- CaPS3, free-standing 2D crystal: HISS calculated largest gap near EF 4.486 eV, calculated HOMO-LUMO energy gap ΔEHL 4.486 eV